Calculated properties

Within SevenNet-l3i5 (machine-learned potential), Br_Te (3-fold site) in sylvanite (AuAgTe4) (1/16 substitution) is found to have an energy of substitution of -0.36 eV.
A neutral C vacancy (site 1 of 4) in GeSi9C4 [Cm] (42-atom cell) was studied in PBEsol, where its density of electronic states g(E) within roughly 0.4 eV on either side of the Fermi level equals 0.153 states/eV per atom.
Within PBE, WPdSi [Pnma] is found to have a computed band gap of 0.00 eV.
Within PW91, the (11-20) surface of MnPdTe2 [No. 164] (6.2-Å-thick slab) is found to have a computed band gap of 0.00 eV.
Sc2GaN3 [No. 36] was studied in revPBE, where its V/N equals 13.2 Å^3/atom.
Within PBE, Rb2GeS3 [No. 12] is found to have a unit-cell edge length a of 13.79 Å, a b of 7.017 Å, a lattice constant c of 9.906 Å and a conventional unit-cell parameter β of 125.7 deg.
Neutral V_O (site 1 of 2) in ordered Ge0.5Si0.5O2 [No. 20] (relative to the pure elements, supercell of 24 atoms) was studied in r2SCAN (remark: doubtful: it includes the strain energy of another functional's geometry), where its energy of formation equals 4.19 eV.
Within HSE06, Cd_In in InGa2AsSb2 [No. 119] (1/5 substitution) (remark: doubtful) is found to have a total spin magnetic moment of the cell of 1.005 μ_B.
An isolated sheet of BN [No. 187] (2 ML) was studied in rev-vdW-DF2 (remark: doubtful), where its E_vac − E_VBM equals 6.04 eV.
The (100) surface of C49 HfSi2 (3.7-Å-thick slab) was studied in PBEsol, where its mean nearest-neighbour distance equals 2.465 Å, its film thickness (nucleus to nucleus) equals 3.163 Å and its shortest interatomic distance equals 2.367 Å.
Within PBEsol, Lu_Na (next to 4 Hg and 4 Na) in Na3Hg [No. 139] (1/24 substitution) is found to have a density of electronic states g(E) within roughly 0.4 eV on either side of the Fermi level of 0.466 states/eV per atom.
A slab cut parallel to the (001) plane of InAs (approximately 14 Å thick, with P on the outermost As sites) was studied in PBEsol, where its work function Φ equals 4.61 eV.